Simulation summary

compound	symmetry	functional	result
SrMg3Pd	Pm-3m	r²SCAN	magnetic moment on the strontium atom 0.10 μB; magnetic moment on the palladium atom 0.09 μB
Mn2AgAl3	P4/mmm	r²SCAN	G 63.6 GPa; modulus of elasticity 158 GPa; Poisson's ratio (μ) 0.24; ρ_calc 5.66 g/cm3; hydrostatic bulk modulus 102 GPa; AU 0.85
C4H4N8O2	P21/c	r²SCAN+rVV10	energy above the convex hull 351 meV per atom; cohesive energy Ec 4.73 eV per atom; ρ_calc 1.88 g/cm3
Nb6PdPt	Pm-3	r²SCAN	volume per atom 17.3 Å³/atom
Ca2YMoO6	C2/m	r²SCAN+U	G 67.9 GPa; modulus of elasticity 177 GPa; Poisson's ratio (μ) 0.30; ρ_calc 4.56 g/cm3; hydrostatic bulk modulus 149 GPa; AU 0.57
K2Cu3FeF12	P1	r²SCAN+U	energy above the convex hull 13 meV per atom; ρ_calc 3.41 g/cm3
RbSr2OsO5	Immm	r²SCAN shifted to the HSE06 gap	na(589 nm) 2.74; nb(589 nm) 2.10; refractive index along the c axis at 589 nm 2.17
LaPdBeN	P4/nmm	r²SCAN	dip position in the reflection spectrum 580 nm; reflectance at the dip 32 %